Zn2NiO3 [P-3m1]; RPA@r²SCAN (remark: doubtful: it includes the strain energy of another functional's geometry); enthalpy of formation -1.45 eV/atom
CoPt3Ni4 [P4/mmm]; r2SCAN meta-GGA; enthalpy of formation -0.08 eV/atom
In3Sc2P5 [R-3m]; r2SCAN meta-GGA; enthalpy of formation -0.64 eV/atom
Sr2NiPt3Si4 [P-4m2]; r²SCAN+rVV10; enthalpy of formation -0.87 eV/atom
MgBeZn2Te4 [P3m1]; r2SCAN meta-GGA; enthalpy of formation -0.61 eV/atom
Ti2MoPt [P4/mmm]; r²SCAN+SOC; enthalpy of formation -0.65 eV/atom
MgCd4Zn3Se8 [P3m1]; PET-MAD-S 1.6 (machine-learned potential); enthalpy of formation -0.87 eV/atom
Nb2Ga3 [P-1]; r²SCAN-L; enthalpy of formation -0.24 eV/atom
MoSTe [P63mc]; r²SCAN+D3(BJ); enthalpy of formation -0.63 eV/atom
LiNbCl6 [R-3]; DFT-LDA (remark: doubtful: it includes the strain energy of another functional's geometry); enthalpy of formation -1.60 eV/atom
NaSbS2 [P4/mmm]; GGA-PBEsol; enthalpy of formation -0.62 eV/atom
In6AlN3As4 [R3m]; HSE06 hybrid DFT (remark: doubtful: it includes the strain energy of another functional's geometry); enthalpy of formation 0.22 eV/atom